Simulation summary

compound & theory & remark & calculated gap with tail states [eV] \\
\hline
amorphous InGaZnO4 & DD-PBE0 & a learned potential made the glass; larger cells give narrower gaps & 3.43 \\